BF3-adsorbed α-cristobalite SiO2 (101) surface, 4.9 single silanol groups/nm² (coverage 0.61 per nm², intact) was studied in HSE06-D3//r2SCAN+rVV10 (remark: the same calculation in r2SCAN+rVV10 missed its lab check), where its ΔE_ads (negative means binding) equals -0.63 eV.
Within r2SCAN+rVV10, RuCp2 adsorbed on Si(100)-(2×1), with one H on each dimer atom (coverage 0.85 per nm², intact) (remark: not checked against measurements) is found to have a ΔE_ads (negative means binding) of -0.53 eV.
Within RPBE-D3//r2SCAN+rVV10, SO2 on the hydroxylated (-111) facet of monoclinic-phase HfO2 bearing both terminal (2.3 nm⁻²) and bridging (2.3 nm⁻²) OH (coverage 0.76 per nm², intact) (remark: not checked against measurements) is found to have a ΔE_ads (negative means binding) of -0.87 eV.
NiCp2 adsorbed on fluorinated α-Al2O3(0001), with 15.3 bridging F per nm² (coverage 0.73 per nm², intact) was studied in rev-vdW-DF2//r2SCAN+rVV10 (remark: not checked against measurements), where its ΔE_ads (negative means binding) equals -0.34 eV.